{"compound": "SnSi₂O₆", "space_group": "No. 21", "method": "PBEsol", "remark": "doubtful: it includes the strain energy of another functional's geometry", "mixing enthalpy with respect to P6422 SiO₂ and P6422 SnO₂ [meV/atom]": -0.584}